Computed values

- Mg3Pd(OH)6Cl2 in C2/m: r2SCAN+rVV10 energy of formation -1.7 eV per atom